Calculated properties

According to r²SCAN+rVV10, one H2 molecule in amorphous In2O3 (at one cell's bottleneck, in a ring of 3 In and 3 O atoms, centred 1.81 Å from the nearest atom of the undisturbed glass, closest contact H to O 1.71 Å) (remark: a learned potential made the glass; for the intact gas, which may also react with the glass; the barrier is only a lower bound for its path) has a length of the activated jump of 2.8 angstrom, a maximum host-atom displacement between the endpoints of the migration step of 0.4 angstrom, a single-hop migration barrier from the shallower site (coarser settings) of 0.01 eV and a barrier height of that single hop above the lower of its two minima, at coarser numerical settings of 1.78 eV. According to r²SCAN + T-matrix and Boltzmann transport, Mg on Ga's site in alpha-Ga2O3 [R-3c] (charge +1, no free-carrier scattering, 1e20 defects/cm³) (remark: this method missed its lab check on dopants that give free carriers; the defect's scattering is probably a little low) has a mode-averaged phonon-defect scattering rate at ν = 1.5 THz of 2.1 ns⁻¹, a mode-averaged phonon-defect scattering rate at ν = 2 THz of 6.6 ns⁻¹, a mode-averaged phonon-defect scattering rate at ν = 3 THz of 40 ns⁻¹, a mode-averaged phonon-defect scattering rate at ν = 4 THz of 91 ns⁻¹, a mode-averaged phonon-defect scattering rate at ν = 6 THz of 95 ns⁻¹ and a mode-averaged phonon-defect scattering rate at ν = 8 THz of 150 ns⁻¹. At the rev-vdW-DF2 level, Ti(CH$_3$)Cl$_3$(ads) on TiSi$_2$(111) (C54 phase, Si termination) with a precoverage of 8.8 Si/nm² (1.36 nm² cell) shows a q$_{Bader}$(ads) of -0.27 e, a ΔWF on adsorption of 0.37 eV and a wavenumber of the stiffest harmonic adsorbate mode of 3050 cm-1. At the DFT-r2SCAN level, $\mathrm{C_{Ge}}$–$\mathrm{H_{i}}$ in Ge (at the measured lattice, charge 0, C3v symmetry, local vibrational mode: the highest of 4, mainly a stretch of C-H) shows a harmonic vibrational wavenumber of 2684 cm-1, a harmonic frequency calculated in the 64-atom host supercell with one k-point of 2689 cm-1, a harmonic vibrational frequency of the deuterated defect (H → D) of 1971 cm-1 and an ω$_{harm}$ (¹²C → ¹³C at the defect's C) of 2676 cm-1. According to r²SCAN molecular dynamics, one impact of a neutral 25 eV Ar atom on fluorinated monoclinic HfO2(-111), with 18.3 F per nm², after adding 6.1 HF per nm² (incident along the normal, on a line that passes 1.12 Å from H 2.2 Å below the top and 0.58 Å from O 2.9 Å below the top, slab at 0 K, depths below the host's highest atom, negative above it) (remark: the total energy wasn't well conserved; one trajectory, not a mean) has an E$_{kin}$ of the projectile at 1.2 fs of 25.01 eV, an E$_{kin}$ of the projectile at 7.1 fs of 24.99 eV, an E$_{kin}$ of the projectile at 13 fs of 24.95 eV, an E$_{kin}$ of the projectile at 18.9 fs of 24.93 eV, an E$_{kin}$ of the projectile at 24.9 fs of 24.97 eV and an E$_{kin}$ of the projectile at 30.8 fs of 24.87 eV. According to LC-ωPBE-D3(BJ)/SMD//B3LYP-D4, the aqueous cleavage of the Si-N bond of Si(NH2)(OH)2-N(SiH3)2 (a cluster model of silicon nitride) by H3PO4 with H3O⁺ (3 further explicit waters, etchant at 1 mol/L, its parts already together, associative path) (remark: this method missed its lab check) has a G$_{rel}$ of the reactant complex (RC) at 25 °C, with the infinitely separated reactants set to zero of -13.6 kJ mol⁻¹, a first transition-state free energy referenced to the reactants at infinite separation (silicon–oxygen bond formation, 25 °C) of -5.7 kJ mol⁻¹, a ΔG(INT1, adduct) at 25 °C relative to separated reactants of -32.4 kJ mol⁻¹, a G(TS2, 2 H transfers) − G(separated reactants) at 25 °C of 10.3 kJ mol⁻¹, a G$_{rel}$ of intermediate 2 (adduct, 25 °C, reference: reactants at infinite separation) of -25.3 kJ mol⁻¹ and a G$_{rel}$ of the 3rd TS (Si-N bond-breaking step, T = 25 °C, zero at isolated reactants) of -12.5 kJ mol⁻¹. At the ωB97M-V/SMD//B3LYP-D4 level, the aqueous cleavage of the Ge-O bond of Ge(GeH3)3-OH (a cluster model of germanium) by OH⁻ (3 further explicit waters, etchant at 1 mol/L, associative path) (remark: this method missed its lab check; no saddle was found, so a constrained structure stands in for it) shows a first transition-state free energy referenced to the reactants at infinite separation (germanium–oxygen bond formation, 25 °C) of 36.6 kJ mol⁻¹. At the DFT-HSE06 level, Mn on Si's site in Si2N2O [Cmc21] (charge -1, spin 2, about C1 symmetry, nucleus: Si with 1 O at 1.63 Å and 3 N at 1.68 to 1.73 Å, 2.96 Å from the atom with the most spin) shows a site spin magnetisation (Voronoi-cell integration) of 0.010 electrons, an atomic s spin population ρ$_s$ (PAW sphere) of 0.002 electrons, a p-orbital spin population in the atom's PAW sphere of 0.004 electrons and a N$_d$↑ − N$_d$↓ in the atom's PAW sphere of 0.002 electrons. According to LAK, La on Hf's site in a stack of amorphous HfO$_2$ between TiN(001) electrodes (2.5 Å from the electrode's outer plane at interface 1, at a site bonded to 1 N + 5 O, 8.6×10¹³ per cm²) (remark: one site in one model; includes a wider rearrangement of the stack; another form of the defect shifts it differently; only its sign was checked against measurements) has an electron Schottky barrier shift (positive if the effective work function rises) of 0.40 eV. At the harmonic transition-state theory on r²SCAN+rVV10//rev-vdW-DF2 level, the reaction ZrCp2Cl* + AlH3Cl* → ZrHCp2Cl* + AlH2Cl* on Al-terminated D023-ZrAl3(110) (remark: the same calculation in rev-vdW-DF2 missed its lab check on barriers; the path may rise further; the barrier may be far too high, as the path may not begin at the reactant's lowest pose; only an estimate, as no saddle converged; further bonds break past the saddle) shows a common logarithm of the rate constant of the forward reaction in s⁻¹ per site, at 200 °C and unit coverages of 5.0, a common logarithm of the rate constant of the forward reaction in s⁻¹ per site, at 300 °C and unit coverages of 6.4, a common logarithm of the rate constant of the forward reaction in s⁻¹ per site, at 400 °C and unit coverages of 7.4 and a log10 of the backward rate constant in site⁻¹ s⁻¹ at 300 °C and unit coverages of 1.5. According to DFT-r2SCAN, cleavage along the (100) plane of cubic CaF$_2$ [#225] (fluorite-type structure, a cut that shares one atomic plane's atoms between the two sides, with F outermost on both sides) (remark: this cut was chosen for its relaxed work, and a flat one may break fewer bonds) has a rigid decohesion energy at an opening of 1.4 Å of 2.008 J m⁻², a rigid decohesion energy at an opening of 1.9 Å of 2.370 J m⁻², a rigid decohesion energy at an opening of 2.6 Å of 2.599 J m⁻², a rigid decohesion energy at an opening of 3.6 Å of 2.700 J m⁻² and a rigid separation energy in the large-separation limit of 2.727 J m⁻². According to detailed balance with unit sticking on r²SCAN+rVV10//rev-vdW-DF2, AlCl2F/Ni2Al3(10-11) (Al-terminated) (remark: the same calculation in rev-vdW-DF2 missed its lab check on binding energies) has a log10 of the rate constant for desorption in s⁻¹ at 200 °C of -11.5, a log10 of the rate constant for desorption in s⁻¹ at 300 °C of -6.6 and a log10 of the rate constant for desorption in s⁻¹ at 400 °C of -3.2.